First-principles data

When the aqueous [Ge(C6H4NO2)(OH)3(H2O)] complex (distorted octahedral, singlet, ligand bound by 1 carboxyl O and 1 ring N; ligand, in any protonation state: picolinate) is calculated with ωB97M-V/SMD//B3LYP-D4 with no outer waters, the intrinsic atomic orbital partial charge on germanium is 1.67 e, the intrinsic atomic orbital charge on the picolinate ligand is -0.32 e, the mean partial charge per coordinated hydroxide in the intrinsic atomic orbital basis is -0.50 e, the net IAO charge on the coordinated water molecule is 0.15 e and the IAO charge on the most positive H is 0.430 e.